Simulation summary

Bi/Sc co-doped SrTiO3 perovskite (1 Bi replacing Sr and 1 Sc replacing Ti per 8 f.u.), one quasi-random cell, stress-free | LDA (remark: not checked against measurements) | formation energy relative to 0.875 perovskite SrTiO3 + 0.125 perovskite BiScO3: 57.8 meV per formula unit